C6H8KN5O2 (C2/c) was studied in r2SCAN+rVV10 shifted to the HSE06 gap, where its direct-transition absorption onset at α = 1 × 10⁴ cm⁻¹ equals 4.76 eV, its calculated absorption onset relative to the band gap equals 0.01 eV, its direct-transition absorption onset at α = 10 × 10⁴ cm⁻¹ equals 4.79 eV, its direct optical absorption coefficient α at λ = 589 nm equals 0.00 per μm and its maximum theoretical PV efficiency for a 0.5-micrometer-thick absorber (direct absorption only) equals 0.0 %. C2H8Cl2CoN4S2 (Cc) was studied in r2SCAN+rVV10 shifted to the HSE06 gap, where its direct-transition absorption onset at α = 1 × 10⁴ cm⁻¹ equals 3.81 eV, its calculated absorption onset relative to the band gap equals 0.13 eV, its direct-transition absorption onset at α = 10 × 10⁴ cm⁻¹ equals 3.86 eV, its direct optical absorption coefficient α at λ = 589 nm equals 0.00 per μm and its maximum theoretical PV efficiency for a 0.5-micrometer-thick absorber (direct absorption only) equals 0.2 %. SrYb(CN2)Br2 (Cm) was studied in r2SCAN shifted to the HSE06 gap, where its direct-transition absorption onset at α = 1 × 10⁴ cm⁻¹ equals 3.27 eV, its calculated absorption onset relative to the band gap equals 0.36 eV, its direct-transition absorption onset at α = 10 × 10⁴ cm⁻¹ equals 3.42 eV, its direct optical absorption coefficient α at λ = 589 nm equals 0.00 per μm and its maximum theoretical PV efficiency for a 0.5-micrometer-thick absorber (direct absorption only) equals 2.6 %. Within r2SCAN shifted to the HSE06 gap+SOC, FrBiF6 (R-3) is found to have a direct-transition absorption onset at α = 1 × 10⁴ cm⁻¹ of 4.98 eV, a calculated absorption onset relative to the band gap of 0.15 eV, a direct-transition absorption onset at α = 10 × 10⁴ cm⁻¹ of 5.25 eV, a direct optical absorption coefficient α at λ = 589 nm of 0.00 per μm and a maximum theoretical PV efficiency for a 0.5-micrometer-thick absorber (direct absorption only) of 0.0 %. potassium bismuth double tungstate (KBiW2O8) (C2/c) was studied in r2SCAN shifted to the HSE06 gap, where its direct-transition absorption onset at α = 1 × 10⁴ cm⁻¹ equals 3.98 eV, its calculated absorption onset relative to the band gap equals 0.08 eV, its direct-transition absorption onset at α = 10 × 10⁴ cm⁻¹ equals 4.43 eV, its direct optical absorption coefficient α at λ = 589 nm equals 0.00 per μm and its maximum theoretical PV efficiency for a 0.5-micrometer-thick absorber (direct absorption only) equals 0.0 %. Within r2SCAN shifted to the HSE06 gap, K3ScNp2O9 (P-3m1) is found to have a direct-transition absorption onset at α = 1 × 10⁴ cm⁻¹ of 4.05 eV, a calculated absorption onset relative to the band gap of 0.56 eV, a direct-transition absorption onset at α = 10 × 10⁴ cm⁻¹ of 4.13 eV, a direct optical absorption coefficient α at λ = 589 nm of 0.00 per μm and a maximum theoretical PV efficiency for a 0.5-micrometer-thick absorber (direct absorption only) of 0.0 %. Y4CoCr3O12 (P-1) was studied in r2SCAN+U shifted to the HSE06 gap, where its direct-transition absorption onset at α = 1 × 10⁴ cm⁻¹ equals 3.49 eV, its calculated absorption onset relative to the band gap equals 0.33 eV, its direct-transition absorption onset at α = 10 × 10⁴ cm⁻¹ equals 3.74 eV, its direct optical absorption coefficient α at λ = 589 nm equals 0.00 per μm and its maximum theoretical PV efficiency for a 0.5-micrometer-thick absorber (direct absorption only) equals 1.4 %. KNiIrCl6 (P312) was studied in r2SCAN+U+rVV10 shifted to the HSE06 gap, where its direct-transition absorption onset at α = 1 × 10⁴ cm⁻¹ equals 3.68 eV, its calculated absorption onset relative to the band gap equals 0.10 eV, its direct-transition absorption onset at α = 10 × 10⁴ cm⁻¹ equals 4.01 eV, its direct optical absorption coefficient α at λ = 589 nm equals 0.00 per μm and its maximum theoretical PV efficiency for a 0.5-micrometer-thick absorber (direct absorption only) equals 0.6 %. Within r2SCAN shifted to the HSE06 gap, AlNpO3 (R-3c) is found to have a direct-transition absorption onset at α = 1 × 10⁴ cm⁻¹ of 2.89 eV, a calculated absorption onset relative to the band gap of 0.02 eV, a direct-transition absorption onset at α = 10 × 10⁴ cm⁻¹ of 3.07 eV, a direct optical absorption coefficient α at λ = 589 nm of 0.00 per μm and a maximum theoretical PV efficiency for a 0.5-micrometer-thick absorber (direct absorption only) of 5.9 %. CsRb2MnO4 (I-42m) was studied in r2SCAN+U shifted to the HSE06 gap, where its direct-transition absorption onset at α = 1 × 10⁴ cm⁻¹ equals 3.86 eV, its calculated absorption onset relative to the band gap equals 0.06 eV, its direct-transition absorption onset at α = 10 × 10⁴ cm⁻¹ equals 3.93 eV, its direct optical absorption coefficient α at λ = 589 nm equals 0.00 per μm and its maximum theoretical PV efficiency for a 0.5-micrometer-thick absorber (direct absorption only) equals 0.1 %. Within r2SCAN shifted to the HSE06 gap, Pb2Cu7(AsO4)6 (P-1) is found to have a direct-transition absorption onset at α = 1 × 10⁴ cm⁻¹ of 3.44 eV, a calculated absorption onset relative to the band gap of 0.09 eV, a direct-transition absorption onset at α = 10 × 10⁴ cm⁻¹ of 3.69 eV, a direct optical absorption coefficient α at λ = 589 nm of 0.00 per μm and a maximum theoretical PV efficiency for a 0.5-micrometer-thick absorber (direct absorption only) of 1.4 %. C19H17NaO19Zn3 (P1) was studied in r2SCAN+rVV10 shifted to the HSE06 gap, where its direct-transition absorption onset at α = 1 × 10⁴ cm⁻¹ equals 4.76 eV, its calculated absorption onset relative to the band gap equals 0.03 eV, its direct-transition absorption onset at α = 10 × 10⁴ cm⁻¹ equals 4.88 eV, its direct optical absorption coefficient α at λ = 589 nm equals 0.00 per μm and its maximum theoretical PV efficiency for a 0.5-micrometer-thick absorber (direct absorption only) equals 0.0 %. SrHf7O15 (P-1) was studied in r2SCAN shifted to the HSE06 gap, where its direct-transition absorption onset at α = 1 × 10⁴ cm⁻¹ equals 6.11 eV, its calculated absorption onset relative to the band gap equals 0.23 eV, its direct-transition absorption onset at α = 10 × 10⁴ cm⁻¹ equals 6.48 eV, its direct optical absorption coefficient α at λ = 589 nm equals 0.00 per μm and its maximum theoretical PV efficiency for a 0.5-micrometer-thick absorber (direct absorption only) equals 0.0 %. CaZn3O4 (Amm2) was studied in r2SCAN shifted to the HSE06 gap, where its direct-transition absorption onset at α = 1 × 10⁴ cm⁻¹ equals 2.90 eV, its calculated absorption onset relative to the band gap equals 0.06 eV, its direct-transition absorption onset at α = 10 × 10⁴ cm⁻¹ equals 3.70 eV, its direct optical absorption coefficient α at λ = 589 nm equals 0.00 per μm and its maximum theoretical PV efficiency for a 0.5-micrometer-thick absorber (direct absorption only) equals 5.7 %. KMgZnCl5 (C2/c) was studied in r2SCAN+rVV10 shifted to the HSE06 gap, where its direct-transition absorption onset at α = 1 × 10⁴ cm⁻¹ equals 6.10 eV, its calculated absorption onset relative to the band gap equals 0.05 eV, its direct-transition absorption onset at α = 10 × 10⁴ cm⁻¹ equals 6.70 eV, its direct optical absorption coefficient α at λ = 589 nm equals 0.00 per μm and its maximum theoretical PV efficiency for a 0.5-micrometer-thick absorber (direct absorption only) equals 0.0 %. Within r2SCAN+U+rVV10 shifted to the HSE06 gap, KMnBr3 (Pnma) is found to have a direct-transition absorption onset at α = 1 × 10⁴ cm⁻¹ of 4.93 eV, a calculated absorption onset relative to the band gap of 0.64 eV, a direct-transition absorption onset at α = 10 × 10⁴ cm⁻¹ of 5.50 eV, a direct optical absorption coefficient α at λ = 589 nm of 0.00 per μm and a maximum theoretical PV efficiency for a 0.5-micrometer-thick absorber (direct absorption only) of 0.0 %.